formula, system, functional, remark, enthalpy of mixing from the two-dimensional end members ScSbSeTe2 and ScAsSeTe2 of the same structure type [meV/atom]
Sc3Sb2AsSe3Te6, sheet, HSEsol, doubtful: it includes the strain energy of another functional's geometry, -2.437
Sc3SbAs2Se3Te6, 2D sheet, PBE, doubtful: the cell and its end members may not have kept one structure, -1.493